{"compound": "substitutional Mo at the Ir site of the Σ5 (310)[001] symmetric tilt grain boundary in CsCl-type IrAl", "system": "0.85 nm² per solute atom", "method": "r²SCAN", "remark": "not checked against measurements", "segregation energy from a substitutional site in bulk IrAl (negative if bound) (most stable site) [eV]": -0.03}
{"compound": "S substituting for Al at the coincidence interface of IrAl(110) with Ta-terminated WC-type TaN(0001)", "system": "Γ = 1/1.14 atoms/nm², 9:16 interface supercell, twisted by 5.9°, TaN lattice strained -0.4% and -4.2%", "method": "RPBE", "remark": "not checked against measurements; an idealized interface, with no sites tried inside the TaN", "segregation energy from a substitutional site in bulk IrAl (negative if bound) (most stable site) [eV]": -1.77}